First-principles data

We ran HSE12s on W₃VCrN₅ [R3m, No. 160] (remark: not the ground state) and found that its net moment is 0.5 μB/atom.